Simulation summary

formula; space group; method; formation energy [eV per atom]
orthorhombic La2O7Ti2; #36; r2SCAN; -3.63
Ag4Br5Cl2; #2; r2SCAN+rVV10; -0.35